underdense amorphous InGaZnO4 of density 4.75 g/cm³, O atom (bonded to 1 In and 2 Zn; 3.99 Å from the defect) at interstitial H (charge -1; as H on metal; nearest metals Ga at 1.6 Å, Ga at 3.3 Å, Zn at 3.5 Å, Zn at 3.5 Å and Ga at 3.6 Å)
functional: HSE06 on r2SCAN geometries
remark: such values missed their lab check; a learned potential made the glass; usually not the lowest form at this charge; includes a lasting rearrangement of the glass
C_Q (e²qQ/h) of ¹⁷O: 4.46 MHz